Calculated properties

AlGaIn₂As₂P₂ (space group Pmm2) by GW (G0W0 from PBE) => calculated band gap 1.1 eV
NbSiC₂ (space group P3m1), (11-20) slab, thickness t = 9.7 Å by PBE => mean distance to the nearest neighbour 1.918 Å, distance between the film's outermost nuclei 8.264 Å, shortest distance between two atoms 1.814 Å
Ga₂In₂PAs₃ (space group R3m), (11-20) slab, thickness t = 4.1 Å by r2SCAN => calculated smallest direct gap 2.076 eV
Sb₄Te₅Se (space group Cm) by LDA (remark: doubtful: it includes the strain energy of another functional's geometry) => energy of formation -0.1 eV per atom